Computed values

Zr5Ge2Sb2 in No. 14, nonmagnetic calculation / r2SCAN+rVV10 / density 7.37 g/cm³ / cohesive energy 5.77 eV/atom / states at Fermi level 0.366 per eV per atom
ZrN in P63/mmc / r²SCAN / density 7.23 g/cm³ / energy above competing phases -92 meV/atom / cohesive energy 7.19 eV/atom / states at Fermi level 0.10 per eV per atom; vs expt.: ZrN (Fm-3m): cohesive energy 335 kcal/mol; ZrN (cubic, Fm-3m): density 7.3 g/cm³ (293 K)
SrBi2Ta2O9 in I4/mmm / r2SCAN+rVV10 / density 9.04 g/cm³ / energy above competing phases 16 meV/atom / cohesive energy 6.17 eV/atom; vs expt.: SrBi2Ta2O9 (orthorhombic layered perovskite, Cmc21): density 8.785 g/cm³ (theoretical density from lattice constants)
Pt3Pr7 in No. 186 / r²SCAN / density 8.77 g/cm³ / energy above competing phases -9 meV/atom / states at Fermi level 1.04 per eV per atom
Ga2Zn3O6 in No. 160 / r²SCAN / density 5.90 g/cm³ / energy above competing phases 73 meV/atom / cohesive energy 4.27 eV/atom
AlTa in No. 65 / r²SCAN / density 10.43 g/cm³ / energy above competing phases 51 meV/atom / cohesive energy 6.05 eV/atom / states at Fermi level 0.33 per eV per atom
TiMnNaTe4 in No. 6 / r²SCAN / density 4.98 g/cm³ / energy above competing phases 41 meV/atom / cohesive energy 3.33 eV/atom / states at Fermi level 0.32 per eV per atom
La8Ge5As in No. 82 / r²SCAN / density 6.27 g/cm³ / energy above competing phases 6 meV/atom / cohesive energy 4.91 eV/atom / states at Fermi level 0.80 per eV per atom